First-principles data

Task: estimate the GGA-PBE result for Sn2C3Si7 (Cm, No. 8).
Answer: mean distance from C to its 4 nearest neighbours 1.859 Å

Task: estimate the EAM (force field) result for the TaW3Ag(010) surface (Cm, No. 8) (4.6 Å film).
Answer: surface energy 1.8 J/m2

Task: estimate the PBE+D3(BJ) result for Sb4Se3Te3 (C2/m, No. 12) (remark: doubtful: the gap is so narrow that the bands may be inverted).
Answer: mean electron effective mass 0.11 m_e

Task: estimate the GGA-PBE result for Mg3Ru2 (P4132, No. 213) (remark: doubtful: it includes the strain energy of another functional's geometry).
Answer: formation energy -0.1 eV/atom

Task: estimate the SevenNet-l3i5+D3(BJ) (machine-learned potential) result for LaY3O4I4 (I4mm, No. 107).
Answer: formation energy -2.9 eV/atom

Q: What does GGA-PBEsol give for Cd substituting for Al in ScAl (R-3m) (under +4.5% of biaxial strain in the (111) plane, 1 in 16)?
A: The density of states within about 0.4 eV of the Fermi level is 0.602 states/eV per atom.

Q: What does PET-OMAD-S (machine-learned potential) give for Zn at the Al position (site 2 of 2) in In4Al2N5P (Cm, No. 8) (1 in 4)?
A: The substitution energy is 2.2 eV.

Task: estimate the PET-OMAD-S (machine-learned potential) result for Ag3La (Fm-3m, No. 225).
Answer: elastic constant C11 63.10 GPa, elastic constant C12 65.75 GPa, elastic constant C44 -4.62 GPa and highest zone-centre vibration of the computed cell 130.5 cm⁻¹

Task: estimate the GGA-PBEsol result for In4GaSb3As2 (Cm, No. 8).
Answer: energy of mixing from In4GaSb5 and In4GaAs5 in the Imm2 structure 9.554 meV/atom

Task: estimate the GGA-PBEsol result for MoFeP (Pnma, No. 62).
Answer: formation energy -0.7 eV/atom

Task: estimate the GGA-PBEsol result for Pd substituting for Ni (next to 1 Ge, 6 Ni and 6 Si) in Ni4GeSi3 (R3) (25% Pd).
Answer: lattice constant a 6.457 Å, lattice constant c 8.165 Å, mean distance from the doped site to its 13 nearest neighbours 2.665 Å and change in volume per atom 6.453 %

Q: What does GGA-PBE give for Sc2YInAl2N6 (P1)?
A: The mean electron effective mass is 0.50 m_e.